Computed values

LuKO<sub>2</sub>(11-20) surface [P6<sub>3</sub>/mmc], thickness t = 6.7 Å
functional: PBEsol
VBM depth below vacuum: 3.14 eV

Rh<sub>3</sub>Si(101) surface [I4/mcm], thickness t = 6.5 Å
functional: MS1
DOS within ~0.2 eV of E<sub>F</sub>: 0.864 states/eV per atom

rock-salt ZnO [Fm-3m], neutral Zn vacancy, 32-atom cell, Zn-rich
functional: WC
remark: doubtful: it includes the strain energy of another functional's geometry
formation energy: 4.57 eV

ScZrP2 [P4/mmm], (110) surface, 10.5 Å film
functional: HSE06
DOS within ~0.2 eV of E<sub>F</sub>: 0.220 states/eV per atom

Ir<sub>5</sub>Mo<sub>4</sub>V(110) surface [P4/mmm], thickness t = 3.9 Å
functional: PBEsol
work function Φ: 4.71 eV

TlYMg(10-10) surface [P-62m], thickness t = 19.4 Å
functional: vdW-DF-C09
DOS within ~0.2 eV of E<sub>F</sub>: 0.495 states/eV per atom

PdSc<sub>6</sub>Si<sub>2</sub> [P31m]
functional: r2SCAN
remark: doubtful: the cell's symmetry or starting geometry may have kept it from a lower structure
DOS within ~0.4 eV of E<sub>F</sub>: 1.204 states/eV per atom

NiMg<sub>4</sub>O<sub>5</sub>(100) surface [C2/m], thickness t = 12.8 Å
functional: HSE06
magnetization M: 0.20 Bohr magnetons per atom

Hf2Ti2VN5 [R-3m], neutral N vacancy (next to 3 Ti and 3 V), 40-atom cell
functional: r2SCAN
DOS within ~0.4 eV of E<sub>F</sub>: 0.440 states/eV per atom

ordered Zr<sub>0.5</sub>Ti<sub>0.5</sub>Se<sub>0.5</sub>Te<sub>1.5</sub> [Pm], In<sub>Ti</sub>, site fraction 1/4
functional: LDA
DOS within ~0.4 eV of E<sub>F</sub>: 0.381 states/eV per atom

Pt<sub>3</sub>TiSi<sub>6</sub>(11-20) surface [P3m1], thickness t = 3.8 Å
functional: r2SCAN
work function Φ: 4.77 eV

CaRuGa2 [Pnma], (100) surface, 11.0 Å film
functional: r2SCAN
specific surface energy: 1.35 J m-2

CrB-type YSi [Cmcm], (001) surface, 17.1 Å film
functional: r2SCAN
specific surface energy: 1.23 J m-2

ordered ScTe<sub>0.5</sub>Se<sub>0.5</sub> [P6<sub>3</sub>/mmc]
functional: PBEsol
ΔE<sub>f</sub>: -1.51 eV/atom

Al<sub>4</sub>CoRh<sub>2</sub>Ir(11-20) surface [R-3m], thickness t = 6.2 Å
functional: r2SCAN
specific surface energy: 2.04 J m-2

ordered In<sub>0.75</sub>Ga<sub>0.25</sub>Se [R3m], Sn<sub>In</sub> (site 2 of 3), site fraction 1/12
functional: LDA
remark: doubtful: the moment doesn't fit the electron count, so bands are partly filled on this k-mesh
total spin moment per cell: 0.543 μB
maximum site-projected spin moment: 0.066 μB

Zr<sub>8</sub>La(001) surface [I4/mmm], thickness t = 9.0 Å
functional: PBEsol
remark: doubtful
DOS within ~0.2 eV of E<sub>F</sub>: 1.741 states/eV per atom

Fe5Ge3 [P63/mcm]
functional: r2SCAN
DOS within ~0.4 eV of E<sub>F</sub>: 0.678 states/eV per atom
spin polarization ratio near the Fermi energy: -51.73 %
maximum site-projected spin moment: 2.845 μB
experimental value: Fe5Ge3 (B8_2, P63/mmc): ordered moment = 2.4 μB (for Fe, 0 K, 2c site)

ordered Sn<sub>0.5</sub>Ge<sub>0.5</sub>Se [Cm], neutral v<sub>Sn</sub> (site 2 of 4), 48-atom host supercell
functional: BEEF-vdW
calculated energy gap between occupied and unoccupied states: 0.000 eV

cesium strontium bromide(11-20) surface [R3c], thickness t = 16.7 Å
functional: HSEsol
calculated bandgap energy: 5.26 eV

TaHf<sub>2</sub>S<sub>3</sub>Te<sub>3</sub>, P<sub>Te</sub> (site 2 of 3) in a sheet, site fraction 1/9
functional: HSE06
DOS within ~0.4 eV of E<sub>F</sub>: 0.243 states/eV per atom

Ta2Si [I4/mcm], Ti substituting for Si, 1 in 8
functional: HSE03
DOS within ~0.4 eV of E<sub>F</sub>: 0.567 states/eV per atom

Sn<sub>3</sub>Au<sub>2</sub>(0001) surface [P6<sub>3</sub>/mmc], thickness t = 13.1 Å
functional: r2SCAN
remark: doubtful
work function Φ: 4.20 eV

Al<sub>2</sub>Cu<sub>3</sub>Au [C2/c]
functional: HSE06
DOS within ~0.4 eV of E<sub>F</sub>: 0.177 states/eV per atom

AlAuCaSr [Amm2]
functional: SevenNet-0 (machine-learned potential)
remark: without LO-TO splitting
maximum zone-center phonon frequency (no LO-TO splitting): 226 cm-1

Nb3Rh [Pm-3n], Ta substituting for Nb, 1 in 24
functional: HSE06
DOS within ~0.4 eV of E<sub>F</sub>: 0.553 states/eV per atom

ordered AlAs<sub>0.5</sub>Sb<sub>0.5</sub>(010) surface [Pmc2<sub>1</sub>], thickness t = 21.7 Å
functional: PBEsol
EA: 4.17 eV

rubidium hexachlorotellurate [I4/m]
functional: r2SCAN
a: 7.253 Å
c lattice constant: 10.37 Å

LaPt2PdSi2 [C2/m], Al substituting for Pt, 1 in 8
functional: PET-MAD-S 1.6 (machine-learned potential)
substitution energy: 1.22 eV

MoTiW₂Te₈ [P1, no. 1]
functional: rev-vdW-DF2
DOS within ~0.4 eV of E<sub>F</sub>: 0.465 states/eV per atom

Ge2Si [Cm], neutral Ge-on-Si antisite (site 1 of 4), 72-atom cell, Ge-rich
functional: r2SCAN+rVV10
formation energy: 0.06 eV

Ga<sub>4</sub>C<sub>3</sub> [C2/m]
functional: r2SCAN
remark: doubtful: a label or description may not fit the structure that was computed
cell parameter along the b axis: 3.376 Å
c lattice constant: 8.985 Å